formula  space group  method  result
Ti6CN5  #162  DFT-HSE06  density of states within about 0.4 eV of the Fermi level 0.217 states/eV per atom
PdAuIn2  #164  DFT-HSE06  density of states within about 0.4 eV of the Fermi level 0.345 states/eV per atom
In3B4P4As3  #160  DFT-PBEsol  density of states within about 0.4 eV of the Fermi level 0.285 states/eV per atom
Ti3Au2In  #123  DFT-HSE06  density of states within about 0.4 eV of the Fermi level 0.524 states/eV per atom; spin polarisation near the Fermi level 9.27 %; largest spin moment on one atom 0.918 μB